Calculated properties

Crystal, Case, Method, Remark, Isotropic ¹⁷O hyperfine coupling [MHz], Principal ¹⁷O hyperfine value (smallest in size) [MHz], Principal ¹⁷O hyperfine value (middle in size) [MHz], Principal ¹⁷O hyperfine value (largest in size) [MHz]
amorphous InGaZnO₄ generated with a cooling rate of 3 K/ps, "O atom (neighbours Ga at 1.82 Å (which has 3 O), Zn at 1.96 Å (4 O), In at 2.19 Å (5 O); 1.95 Å from the defect) at an O vacancy (charge +1; the missing O was bonded to 3 Ga; nearest metals Ga at 1.9 Å, Ga at 1.9 Å, Ga at 2.2 Å, Ga at 2.9 Å and Zn at 3.4 Å)", LAK on r2SCAN geometries, not checked against measurements; a learned potential made the glass; this form is never the stable one in HSE06, -33.4, -20.3, -21.0, -58.8